At the rev-vdW-DF2 level, an ordered monolayer of the thiol C10H5F17S (R-SH → RS* + H*, R = 1H,1H,2H,2H-perfluorodecyl, H* on a surface anion) on bare wurtzite ZnO(10-10) (remark: not checked against measurements; a small difference, which magnifies errors) shows a reaction energy per added molecule (on going from 1.99 to 2.39 per nm², negative if favourable) of -2.5 eV and a reaction energy per added molecule (on going from 2.39 to 2.98 per nm², negative if favourable) of -2.5 eV.
At the PBE0-D3(BJ)//ωB97X-D3(BJ) level, dissociative electron ionisation of an isolated GaFBr2 molecule giving neutral GaBr2, F⁺ and 2 outgoing electrons (remark: not checked against measurements) shows a thermochemical threshold energy at 0 K of 22.36 eV.
At the r²SCAN+rVV10//rev-vdW-DF2 level, the reaction Sc(Me-amd)Cp2* + H* → Sc(Me-amd)(Cp)* + CpH* on Al/Sc-terminated Al3Sc(111) (Me-amd: N,N'-dimethylacetamidinate) (remark: the same calculation in rev-vdW-DF2 missed its lab check; the path may rise further; only an estimate, as no saddle converged) shows an activation barrier from the separately adsorbed reactants of 1.53 eV.
At the vdW-DF2 level, NH2 on the bare (010) surface of orthorhombic NiSi (Pnma, b the shortest lattice parameter) (molecular adsorption, coverage 0.89 nm⁻²) (remark: not checked against measurements; the thin slab distorts; the surface is metastable, as it has a lower form) shows an adsorption energy (negative if bound) of -3.07 eV.
At the HSE06 (relaxed in HSE06) level, interstitial hydrogen in amorphous indium zinc oxide (In:Zn = 1:3) (site average, E_F at the conduction-band edge, referenced to ½H2) (remark: a learned potential made the glass; not checked against measurements; some of its traps are shallow in r2SCAN, and may ionise in a larger cell) shows a formation energy (charge -1) of 1.10 eV and a formation energy (charge -1, counting only the hydride at -1) of 1.33 eV.
At the RPA on r²SCAN's orbitals level, an excess Cu atom in non-crystalline Si2N2O (q = +1, cell-to-cell mean) (remark: not checked against measurements; a learned potential made the glass; the guest binds to a flaw of the glass in some cells; from 1 of 3 cells) shows a change from r2SCAN in the barrier to migrate 10 Å from its lowest site of -0.13 eV.
At the r2SCAN level, N on O's site in amorphous InGaZnO4 of low density (5.53 g/cm³) (mean over sites) (remark: a learned potential made the glass; not checked against measurements, and a related check on crystals missed; a single hole may be bound too weakly) shows an effective correlation energy U of 0.23 eV.
According to HSE06, a Ge dangling bond (backed by two Si and one Ge) with added F near the interface of SiO2 on relaxed Si0.25Ge0.75(001) (0.9 Å from interface 1 on the Si0.25Ge0.75 side) (remark: one site in one model; the site was built around H, so may be tight; a lower structure may be missing; not checked against measurements) has a binding energy (positive if bound) relative to a free F atom (charge 0 before and after) of 4.85 eV, a binding energy (positive if bound) relative to a free F atom (Fermi level at the VBM of Si0.25Ge0.75) of 4.85 eV, a binding energy (positive if bound) relative to a free F atom (Fermi level at mid-gap of Si0.25Ge0.75) of 4.66 eV and a binding energy (positive if bound) relative to a free F atom (Fermi level at the CBM of Si0.25Ge0.75) of 4.24 eV.